First-principles data

Task: estimate the HSE06 hybrid DFT result for C interstitial defect in the vicinity of the nitrided SiO₂/4H-SiC{0001} polar-face interface (5.6 Å into the amorphous SiO2 from interface 2, the C face, (000-1), of 4H-SiC against nitrided SiO2, bonded to 2 O + 1 Si at charge +2, bonded to 1 O + 2 Si at charge -2) (remark: one site in one model; a metastable level; includes a wider rearrangement of the stack; this method missed its lab check).
Answer: transition level above valence band of 4H-SiC (+1/0) 0.68 eV, transition level below conduction band of 4H-SiC (+1/0) 2.45 eV, transition level above valence band of amorphous SiO2 (+1/0) 3.00 eV and transition level below conduction band of amorphous SiO2 (+1/0) 4.47 eV